Compound & Symmetry & System & Method & Remark & Result \\
\hline
GaAl2P3 & P3m1 & Ge substituting for Ga (site 2 of 2), 1 in 8 & DD-r2SCANH & doubtful & calculated largest E$_g$ near the Fermi energy 1.219 eV; total magnetic moment per cell 0.500 Bohr magnetons; highest spin moment of any atom 0.077 Bohr magnetons \\
wurtz-stannite Cu$_2$HgS$_4$Si & - & $\mathrm{Ga_{Cu}}$, on 1 of 8 sublattice sites & hybrid DFT (HSE06) & - & calculated largest E$_g$ near the Fermi energy 1.104 eV; calculated highest occupied to lowest unoccupied eigenvalue gap 0.000 eV \\
La3CuSiSe7 & P63 & Bi substituting for Se (site 2 of 3), 1 in 14 & AM05 & - & calculated largest E$_g$ near the Fermi energy 0.903 eV; calculated highest occupied to lowest unoccupied eigenvalue gap 0.000 eV \\
monoclinic ordered Cd$_{0.6}$Hg$_{0.4}$Se & Cm, #8 & neutral $\mathrm{Va_{Se}}$ (site 3 of 3), calculated in a cell of 30 atoms & DFT (PBEsol) & - & calculated largest E$_g$ near the Fermi energy 0.655 eV; calculated highest occupied to lowest unoccupied eigenvalue gap 0.655 eV \\